DFT results

crystal	space group	functional	formation energy from the elements [eV per atom]
cubic CeRu4P12	Im-3	revPBE	-0.67